Simulation summary

Formula & Symmetry & System & Method & Result \\
\hline
Ca1 H6 Os1 Sr1 & F$\bar{4}$3m & Co$_\text{Os}$ defect, 1 in every 4 substituted & r2SCAN meta-GGA & lattice parameter along the a axis 7.386 Å; average bond length at the dopant site (6 nearest neighbors) 1.603 Å; volume change per atom -1.968 % \\
Ag1 Cu1 Ti2 & P4mm & - & DFT (PBEsol) & lattice parameter along the a axis 3.151 Å; c 6.088 Å; density 7.338 g/cc; mean nearest-neighbour distance 2.660 Å; minimum interatomic distance 2.609 Å \\
γ-Fe$_{2}$SiO$_{4}$ & - & B$_\text{Si}$ defect, 1 in every 4 substituted & DFT-LDA & lattice parameter along the a axis 7.986 Å; average bond length at the dopant site (4 nearest neighbors) 1.491 Å; volume change per atom -3.476 % \\
HfSn2S5Se & P3m1 & - & PBE+D3(BJ) & lattice parameter along the a axis 3.673 Å; c 17.56 Å \\